1. NaMoF6 (Fm-3m), (001) surface, 8.3 Å film: r2SCAN largest atomic spin magnetic moment 0.845 Bohr magnetons